We ran HSE06 hybrid DFT on CsCaHF2 (P4/mmm) and found that its calculated minimum direct band gap is 5.78 eV and its calculated fundamental gap including spin–orbit effects is 5.59 eV.

We ran r2SCAN meta-GGA on orthorhombic Cs2N12Zn (No. 29) and found that its pressure derivative of the band gap is 15.2 meV/GPa, its calculated volumetric deformation potential of the energy gap is -0.18 eV, its calculated rate of change of the minimum vertical gap with the natural logarithm of volume is -0.21 eV and its bulk modulus is 11.6 GPa.

We ran r2SCAN meta-GGA on α-As3V4 (No. 63) and found that its V 3d orbital occupancy per atom is 4.0, its centroid of the occupied V 3d PDOS (EF = 0) is -1.98 eV, its As 4s orbital occupancy per atom is 1.6, its centroid of the occupied As 4s PDOS (EF = 0) is -11.94 eV, its As 4p orbital occupancy per atom is 3.8 and its centroid of the occupied As 4p PDOS (EF = 0) is -4.11 eV.

When orthorhombic GaMg2Si (No. 38) is calculated with r2SCAN meta-GGA, the D(EF) is 0.16 per eV per atom.

We ran r2SCAN+U on rhombohedral Mn3O12Ra4Yb (No. 166) and found that its average volume per atom is 14.2 Å3/atom.

We ran r2SCAN meta-GGA on tetragonal In2LuSn (No. 123) and found that its average volume per atom is 24.2 Å3/atom.

We ran HSE06 hybrid DFT on tetragonal AuBa8P5 (No. 82) and found that its calculated Eg is 1.50 eV.

We ran r2SCAN meta-GGA on monoclinic B3Li6NdO9 (No. 14) and found that its incompressibility is 80 GPa.

We ran r2SCAN+U+rVV10 on KCaMoCl6 (P-31c) and found that its site-projected magnetic moment of Mo is 2.17 μ_B.

When SrMg7Zn5 (Imm2) is calculated with r2SCAN meta-GGA, the unscreened Drude plasma frequency ħω_p is 5.00 eV, the smallest principal value of unscreened ħω_p is 4.57 eV, the lowest plasmon energy ħω_pl is 11.41 eV, the quasi-static Q_LSPR (−ε1/ε2) at 633 nm is 1.2, the solar energy absorption of an opaque layer is 21 % and the T_lum (film thickness 10 nm) is 19 %.

We ran r2SCAN meta-GGA on hexagonal Cu11Si4Y3 (No. 194) and found that its incompressibility is 127 GPa.

When hexagonal SnTi6Zn (No. 187) is calculated with r2SCAN meta-GGA, the avg. Bader charge (Ti) is 0.53 e, the avg. Bader charge (Zn) is -1.23 e and the avg. Bader charge (Sn) is -1.94 e.

We ran r2SCAN meta-GGA on rhombohedral InNZr3 (No. 167) and found that its colour parameter L* is 76, its CIELAB a* is -6, its b* value is -3 and its CIE 1976 a,b chroma is 6.

We ran r2SCAN meta-GGA on orthorhombic Dy3GaS6 (No. 36) and found that its principal EFG component Vzz at the Ga site is -2.69 ×10²¹ V/m², its (Vxx − Vyy)/Vzz at the Ga site is 0.93, its Ga quadrupolar coupling magnitude is 11.1 MHz and its highest-frequency Ga NQR line is 6.30 MHz.

We ran r2SCAN meta-GGA on tetragonal GaHf2Ti (No. 123) and found that its logarithmic derivative of the magnetic moment with respect to volume is 11.8 and its bulk modulus is 108 GPa.

We ran r2SCAN meta-GGA on monoclinic Cu2Na2NpS4 (No. 12) and found that its energy above the hull (EAH) is 0.0 meV/atom, its atomisation energy per atom is 4.15 eV/atom and its ρ is 4.98 g cm⁻³.

When Ca3AsBr3 (Pm-3m) is calculated with HSE06 hybrid DFT, the calculated minimum direct band gap is 2.49 eV and the calculated fundamental gap including spin–orbit effects is 2.42 eV.

We ran r2SCAN meta-GGA on monoclinic Ag3Ga2Zn3 (No. 12) and found that its small-sphere absorption in water over the 400–700 nm range is 8.3 μm²/μm³ and its small-sphere absorption in water over the 700–1350 nm range is 2.3 μm²/μm³.

When trigonal Br7Mn3S (No. 143) is calculated with r2SCAN+U+rVV10, the energy above the hull (EAH) is 180 meV/atom and the ρ is 4.45 g cm⁻³.

We ran r2SCAN+rVV10 on triclinic C26H38N4O8P2 (No. 2) and found that its average volume per atom is 8.5 Å3/atom.

When Ba2RhPd3Sn4 (P-4m2) is calculated with r2SCAN meta-GGA, the ε2^inter(3 eV) is 5.6 and the ε2^inter(5 eV) is 6.5.

When hexagonal MnRu3 (No. 194) is calculated with r2SCAN meta-GGA, the magnetic polarization J is 0.25 T and the spin polarization at the Fermi level is 4 %.

We ran r2SCAN meta-GGA on hexagonal AgSb2Zr6 (No. 189) and found that its Zr 4d orbital occupancy per atom is 3.1, its centroid of the occupied Zr 4d PDOS (EF = 0) is -1.54 eV, its Ag 4d orbital occupancy per atom is 9.5, its centroid of the occupied Ag 4d PDOS (EF = 0) is -5.86 eV, its Sb 5s orbital occupancy per atom is 1.5 and its centroid of the occupied Sb 5s PDOS (EF = 0) is -10.19 eV.

We ran r2SCAN meta-GGA on Hf2ZrAs (Cmcm) and found that its plasma energy ħω_p is 3.25 eV, its RMS Fermi velocity is 3.79 ×10⁵ m/s, its ρλ is 19.1 ×10⁻¹⁶ Ω m², its minimum plasma energy ħω_p is 2.07 eV, its largest principal plasma frequency is 4.59 eV and its ρ0λ along the best axis is 9.84 ×10⁻¹⁶ Ω m².